Calculated properties

r2SCAN meta-GGA gives Na2CaMg3Al2S8 (P1) a largest coupling of a longitudinal thickness vibration of 15.6 %, a largest longitudinal piezoelectric strain coefficient of 33.6 pC/N, a largest longitudinal piezoelectric stress coefficient of 0.79 C/m², a largest transverse coefficient e31,f of a clamped film of 0.96 C/m², a largest longitudinal piezoelectric voltage coefficient of 346.2 mV m/N and a largest harvesting figure e31,f²/ε of 12.6 GPa.

r2SCAN meta-GGA predicts that BiInO3 (R3c) has a largest coupling of a longitudinal thickness vibration of 36.6 %, a largest longitudinal piezoelectric strain coefficient of 102.8 pC/N, a largest longitudinal piezoelectric stress coefficient of 4.17 C/m², a largest transverse coefficient e31,f of a clamped film of 5.27 C/m², a largest longitudinal piezoelectric voltage coefficient of 142.5 mV m/N and a largest harvesting figure e31,f²/ε of 53.4 GPa.

r2SCAN meta-GGA gives ordered Sc0.5Al0.5N (Pna21) a largest coupling of a longitudinal thickness vibration of 29.6 %, a largest longitudinal piezoelectric strain coefficient of 48.3 pC/N, a largest longitudinal piezoelectric stress coefficient of 3.05 C/m², a largest transverse coefficient e31,f of a clamped film of 3.62 C/m², a largest longitudinal piezoelectric voltage coefficient of 154.4 mV m/N and a largest harvesting figure e31,f²/ε of 67.1 GPa.

r2SCAN meta-GGA predicts that boehmite (AlO(OH)) (Cmc21) has a largest coupling of a longitudinal thickness vibration of 11.0 %, a largest longitudinal piezoelectric strain coefficient of 6.4 pC/N, a largest longitudinal piezoelectric stress coefficient of 1.24 C/m², a largest transverse coefficient e31,f of a clamped film of 0.90 C/m², a largest longitudinal piezoelectric voltage coefficient of 90.2 mV m/N and a largest harvesting figure e31,f²/ε of 11.7 GPa.

a symmetry test for piezoelectricity gives Ba2Ta2O7 (Cmcm) a largest coupling of a longitudinal thickness vibration of 0.0 %, a largest longitudinal piezoelectric strain coefficient of 0.0 pC/N, a size of the longitudinal piezoelectric coefficient d along c of 0.0 pC/N, a largest longitudinal piezoelectric stress coefficient of 0.00 C/m², a largest transverse coefficient e31,f of a clamped film of 0.00 C/m² and a largest longitudinal piezoelectric voltage coefficient of 0.0 mV m/N.

r2SCAN meta-GGA predicts that LiZnAlS3 (Cc) has a largest coupling of a longitudinal thickness vibration of 1.0 %, a largest longitudinal piezoelectric strain coefficient of 3.7 pC/N, a largest longitudinal piezoelectric stress coefficient of 0.28 C/m², a largest transverse coefficient e31,f of a clamped film of 0.25 C/m², a largest longitudinal piezoelectric voltage coefficient of 53.4 mV m/N and a largest harvesting figure e31,f²/ε of 1.0 GPa.

r2SCAN meta-GGA predicts that NaTaO3 (R3c) has a largest coupling of a longitudinal thickness vibration of 10.8 %, a largest longitudinal piezoelectric strain coefficient of 25.5 pC/N, a largest longitudinal piezoelectric stress coefficient of 5.12 C/m², a largest transverse coefficient e31,f of a clamped film of 3.48 C/m², a largest longitudinal piezoelectric voltage coefficient of 26.2 mV m/N and a largest harvesting figure e31,f²/ε of 14.3 GPa.

r2SCAN meta-GGA predicts that Sc2O3 (Amm2) has a largest coupling of a longitudinal thickness vibration of 0.5 %, a largest longitudinal piezoelectric stress coefficient of 0.31 C/m², a hydrostatic piezoelectric coefficient of 2.1 pC/N and a least principal strain coefficient in a field along the polar axis of 0.3 pC/N.

r2SCAN meta-GGA predicts that MgHfWO6 (R3) has a largest coupling of a longitudinal thickness vibration of 11.4 %, a largest longitudinal piezoelectric strain coefficient of 14.8 pC/N, a largest longitudinal piezoelectric stress coefficient of 2.75 C/m², a largest transverse coefficient e31,f of a clamped film of 2.39 C/m², a largest longitudinal piezoelectric voltage coefficient of 52.5 mV m/N and a largest harvesting figure e31,f²/ε of 22.2 GPa.

r2SCAN meta-GGA predicts that Zn2SiO4 (Pc) has a largest coupling of a longitudinal thickness vibration of 6.6 %, a largest longitudinal piezoelectric strain coefficient of 7.5 pC/N, a largest longitudinal piezoelectric stress coefficient of 0.77 C/m², a largest transverse coefficient e31,f of a clamped film of 0.66 C/m², a largest longitudinal piezoelectric voltage coefficient of 114.8 mV m/N and a largest harvesting figure e31,f²/ε of 7.1 GPa.

r2SCAN meta-GGA predicts that HBO2 (P1) has a largest coupling of a longitudinal thickness vibration of 20.0 %, a largest longitudinal piezoelectric strain coefficient of 11.3 pC/N, a largest longitudinal piezoelectric stress coefficient of 1.75 C/m², a largest transverse coefficient e31,f of a clamped film of 1.32 C/m², a largest longitudinal piezoelectric voltage coefficient of 152.1 mV m/N and a largest harvesting figure e31,f²/ε of 30.5 GPa.

r2SCAN meta-GGA gives Na4LiAgAl2F12 (R3) a largest coupling of a longitudinal thickness vibration of 19.6 %, a largest longitudinal piezoelectric strain coefficient of 25.8 pC/N, a largest longitudinal piezoelectric stress coefficient of 1.44 C/m², a largest transverse coefficient e31,f of a clamped film of 0.59 C/m², a largest longitudinal piezoelectric voltage coefficient of 164.2 mV m/N and a largest harvesting figure e31,f²/ε of 2.3 GPa.